{"formula": "RbTlAu2I4", "sg": "P2/m", "xc": "r2SCAN+rVV10", "computed band gap [eV]": 1.7}
{"formula": "orthorhombic Fe2RbS3", "sg": "Cmcm", "xc": "r2SCAN", "largest atomic moment [μB]": 3.09, "magnetisation [T]": 0.00, "lead of parallel spins over the best other order [meV per magnetic atom]": -644}